| crystal | symmetry | functional | configurational energy (Amm2 ordering taken as zero) [meV per atom] |
|---|---|---|---|
| KLaTi2O6 | No. 123 | optB88-vdW | 20.04 |